DFT results

hydroxylated m-HfO2(-111) (2.3 terminal OH/nm², 2.3 bridging OH/nm²), reaction O-[C3H9Si]* + MoO2Cl2 → O-MoOCl2(O[C3H9Si])* at a full inhibitor layer of (dimethylamino)trimethylsilane (bound by SiMe3(NMe2) + H* → SiC3H9* + C2H7N; 3.1 per nm²), less one molecule per cell,, surface cell area 1.31 nm², p = 10 Pa by transition-state theory on ωB97M-V//r2SCAN+rVV10 (remark: not checked against measurements; a higher saddle may lie on the way; the product can fall back, so it assumes a further step that takes 1 s; the reference layer relaxed to a lower form; with estimated vibrations) → log10 of the net rate per site in s⁻¹, ignoring competing reactions (250 °C) -1.9, log10 of the net rate per site in s⁻¹, ignoring competing reactions (400 °C) -1.5, log10 of the net rate per site in s⁻¹, ignoring competing reactions (550 °C) -2.4